DFT results

Calculations on SiH2CH3 adsorbed on Si-terminated CoSi2(111) with 4.0 Cp groups per nm² adsorbed beforehand (1.49 nm² cell) with rev-vdW-DF2 (remark: the layer has a lower arrangement that the search missed) yield a minimum bond length from adsorbed-species silicon to surface cobalt of 2.27 angstrom, a shortest Si(adsorbate)–Si(surface) bond length of 2.53 angstrom, a minimum bond length from adsorbed-species hydrogen to surface silicon of 1.76 angstrom, a max. C-H bond length (adsorbate) of 1.10 angstrom, a carbon–silicon bond length in the adsorbate of 1.90 angstrom and a max. Si-H bond length (adsorbate) of 1.65 angstrom.
With HSE06-D3(BJ)//r2SCAN+rVV10, we obtain for the reaction In(SCH3)2* + F* + CH3SH(g) → In(SCH3)3* + HF(g) at a top In atom (originally bonded to 6 F) on (01-12) facet of InF3 (1.17 nm² cell) (remark: not checked against measurements; a state may be metastable) an energy of reaction for ligand uptake of 0.23 eV.
Calculations on an O vacancy near the interface of SiO2 on the polar faces of Al0.25Ga0.75N (5.9 Å into the amorphous SiO2 from interface 1, the metal face, (0001), of Al0.25Ga0.75N against SiO2, total charge 0, reaction: among the atoms of Si-Si + a free H atom, a step that forms Si-H) with r2SCAN (remark: one path at one site in one model; the start was held apart, and is no minimum; not checked against measurements) yield an IS energy w.r.t. neutral site + H atom at infinite separation of -0.05 eV.
Calculations on CNH* → CN* + H* on the Al-terminated Ni2Al3(10-11) surface with optB88-vdW//rev-vdW-DF2 (remark: not checked against measurements) yield a ΔEr (each adsorbed species calculated separately) of -0.30 eV.
Calculations on an O atom (bonded to 3 Ga at 1.80 to 1.97 Å) in amorphous phase of In-Ga-Zn-O with 1:2:1 cation stoichiometry (defect-free, quenched sample 8) with r2SCAN with semicore states (remark: such values missed their lab check; a learned potential made the glass) yield a ¹⁷O C_Q of 5.74 MHz.
Calculations on the reaction Al(N(CH3)2)3F* → Al(N(CH3)2)3* + F* on Al-terminated D023-ZrAl3(110) with r2SCAN+rVV10//rev-vdW-DF2 (remark: the same calculation in rev-vdW-DF2 missed its lab check) yield an Ea from the adsorbed reactant of 0.58 eV.
With r2SCAN+rVV10, we obtain for the band of the C-C stretch of CH3 bonded to C (mixed with the rock of CH3 bonded to C; the higher in wavenumber of 2 such; one mode per cell) at the reacting site after the step AlMe2(OiPr) → AlMe(OiPr)* + Me* on bare Ru(0001) (1.0 nm² cell) (remark: not checked against measurements; the product may have lower forms) an IR intensity per cell with the field normal to the surface of 0.1 km/mol.
With r2SCAN on HSE06 geometries, we obtain for Ta_Hf-H_i in HZO (HfZrO4) in Pc (polar orthorhombic phase, Hf and Zr in alternate (001) planes, charge -1, spin 1/2, about C1 symmetry, nucleus: O with 1 Ta at 2.05 Å, 2 Zr at 2.05 to 2.13 Å and 1 H at 2.28 Å, 2.05 Å from the atom with the most spin) (remark: in a test radical the isotropic part was over 25% off the all-electron value) a ¹⁷O isotropic hyperfine coupling constant of -6.68 MHz and an anisotropic ¹⁷O hyperfine coupling constant b (A∥ = a + 2b) of -5.37 MHz.